Computed values

| Compound | Space group | Method | Remark | Hole eff. mass (directional harmonic avg.) [m_e] |
|---|---|---|---|---|
| indium gallium aluminum oxide (InGa2AlO6) | #146 | DFT (LDA) | doubtful | 1.587 |